Calculated properties

Formula; Space group; Case; Functional; Remark; Result
Tl2HCl; P4/mmm; -; DFT-LDA; -; lowest zone-centre optic mode frequency (negative when imaginary) -459.8 cm^-1
Rb₂AgLuF₆; Fm3̄m; -; DD-r2SCANH; -; calculated VBM–CBM gap 7.6 eV
BiInTe₃; R3m; -; rVV10; -; V/N 34 A^3/atom
Ag2SnBiTe4; Cmmm; -; r2SCAN meta-GGA; -; "volumetric mass density 7.529 g/cm³; average nearest-neighbor distance 3.062 Å"
MoGe; Pnma; -; rMS-RPBEl; -; near-Fermi-level density of states (DOS, window half-width ≈ 0.2 eV) 0.307 states/eV per atom
ordered GeSe₀.₅Te₀.₅; Pmn2₁; -; r2SCAN+rVV10; -; "a-axis lattice constant 3.971 Å; b lattice parameter 11.31 Å; unit-cell edge length c 4.638 Å; volumetric mass density 5.609 g/cm³; average nearest-neighbor distance 2.640 Å"
FeCoPtNi5; Pmm2; -; TM; -; "near-Fermi-level density of states (DOS, window half-width ≈ 0.2 eV) 0.931 states/eV per atom; spin polarization P close to the Fermi level -61.90 %; highest spin magnetic moment among all atomic sites 2.824 Bohr magnetons"
Bi₃SbS₃; P2₁/m; -; HSE06 hybrid DFT; -; calculated lowest direct bandgap 1.079 eV
Ru₂FeAl; Fm3̄m; -0.8% equibiaxial strain in (110); DFT-LDA; not the ground state; "local orbital moment on the most magnetic species 0.078 Bohr magnetons; E_strained − E_unstrained 2.522 meV per atom; mean in-plane stress (negative in compression) -4.126 GPa"
HfTaNb₂Ni₄Si₈; I4mm; ferromagnetic; GGA-PBEsol; -; enthalpy of formation -0.6 eV/atom
Cu₂ZnGeS₃Te; P1; pressure: 6 GPa; HSE06 hybrid DFT; -; "a-axis lattice constant 6.563 Å; b lattice parameter 6.610 Å; unit-cell edge length c 7.566 Å; volumetric mass density 5.270 g/cm³; average nearest-neighbor distance 2.274 Å; shortest bond length from Cu to its first coordination sphere 2.210 Å"
FeSnPb; Ima2; ferromagnetic; HISS; -; "near-Fermi-level density of states (DOS, window half-width ≈ 0.4 eV) 0.361 states/eV per atom; spin polarization P close to the Fermi level -11.97 %; highest spin magnetic moment among all atomic sites 3.086 Bohr magnetons"